DFT results

With r²SCAN, we obtain for La₂Pd₃As (Fmmm, #69) a permittivity at 633 nm (ε1) of 2.6 and a permittivity at 633 nm (ε2) of 16.

With r2SCAN+rVV10, we obtain for ZrSnS₄ (C2/m, #12) a mean Bader basin volume (Zr) of 12.3 Å³, a mean Bader basin volume (Sn) of 14.4 Å³ and a mean Bader basin volume (S) of 28.1 Å³.

With r²SCAN, we obtain for V₃CrMn₂ (P4/mmm, #123) a calculated band gap of 0.0 eV.

With r2SCAN+U+rVV10 shifted to the HSE06 gap, we obtain for RbCaMnCl₅ (C2/c, #15) a refractive index at long wavelengths of 1.63, an electronic permittivity of 2.65, a refractive index at 589 nm of 1.65, a birefringence at long wavelengths of 0.020, a birefringence at 589 nm of 0.022 and a Abbe number of 44.